Simulation summary

- WO₃ (space group P2₁/c), fluorine interstitial (Fᵢ): HSE06 hybrid DFT minimum F–W interatomic distance in charge state +2 2.02 Å, minimum F–W interatomic distance in charge state +1 2.06 Å, minimum F–W interatomic distance in charge state -1 1.93 Å